Simulation summary

When the (110) surface plane of Ir4Mn in I4/m, No. 87 (terminated by half a plane of Mn over Ir) is calculated with r2SCAN meta-GGA, the E_surf is 2.96 J m⁻². We ran r2SCAN meta-GGA on the (210) surface of BaSeO4 in Pnma (ending in O over O and 2 O) and found that its E_surf is 0.38 J m⁻². We ran r2SCAN+U on the (100) surface of MgV3O7 in Pnma (ending in Mg over 2 O, O and 2 V) and found that its E_surf is 0.65 J m⁻². We ran r2SCAN meta-GGA on the (001) surface plane of AlZnPt2 in P4/mmm, No. 123 (terminated by half a plane of Zn over Pt) and found that its E_surf is 1.43 J m⁻². When the (001) surface plane of Ba2YbB2O6Cl in P2_1/m, No. 11 (terminated by Ba over Cl) is calculated with r2SCAN meta-GGA, the E_surf is 0.36 J m⁻². We ran r2SCAN meta-GGA on the (110) surface plane of Heusler Ni2MgSb (terminated by Ni2MgSb over Ni2MgSb) and found that its E_surf is 0.85 J m⁻². When the (001) surface plane of BiIn3Te in P2_1/m, No. 11 (terminated by In over Te) is calculated with r2SCAN+rVV10, the E_surf is 0.37 J m⁻². When the (001) surface of Rh2MoO6 in P42/mnm (ending in half a plane of MoO2 over 2 O) is calculated with r2SCAN meta-GGA, the E_surf is 1.73 J m⁻². We ran r2SCAN meta-GGA on the (11-20) surface plane of InLaBa3O6 in R-3c, No. 167 (terminated by 2 Ba over 2 O) and found that its E_surf is 0.73 J m⁻². When the (001) surface plane of Co2ErSi2 in I4/mmm, No. 139 (terminated by half a plane of Er over Si) is calculated with r2SCAN meta-GGA, the E_surf is 2.02 J m⁻². We ran r2SCAN meta-GGA on the (100) surface of Gd2GeO5 in Pnma (ending in Ge over O, half a plane of O, half a plane of O and Gd) and found that its E_surf is 1.54 J m⁻². When the (101) surface plane of ditungsten boride in I4/mcm, No. 140 (terminated by W over B) is calculated with r2SCAN meta-GGA, the E_surf is 3.50 J m⁻².